Computed values

With DD-r²SCAN, we obtain for Re on Hf's site in monoclinic HfO2 (space group P21/c) (net spin 3 μB at charge -2 and 2 μB at charge -3, in a metastable form at charge -3) (remark: one charge is never the lowest (negative U); the spin is unsure; such barriers missed their lab check, and real ones can be far lower) a classical electron capture barrier at charge -2 from the configuration coordinate diagram of 0.05 eV and a non-radiative electron-capture barrier by Marcus theory, starting from charge state -2 of 0.05 eV.